DFT results

Calculations on the reaction Ga(C2H5)3(g) → Ga(C2H5)2* + C2H5* (dissociative adsorption; Ga(C2H5)2 goes to the N atom and C2H5 to the Al atom) at two top atoms that face each other across a trough (bare Al and bare N) on clean (10-10) surface of AlN (slab model with a 1.23 nm² lateral cell) with r²SCAN+rVV10 yield a product-state bond length of the newly formed Ga–N bond of 1.97 Å and a product-state bond length of the newly formed C–Al bond of 2.01 Å.
Calculations on the reaction Ga(CH3)3(g) → Ga(CH3)2* + CH3* (dissociative adsorption; Ga(CH3)2 goes to the N atom and CH3 to the Ga atom) at two bonded surface atoms (bare Ga and bare N) on clean GaAs(110) (1.35 nm² cell) with r²SCAN+rVV10 yield a product-state bond length of the newly formed Ga–N bond of 1.94 Å and a product-state bond length of the newly formed C–Ga bond of 1.99 Å.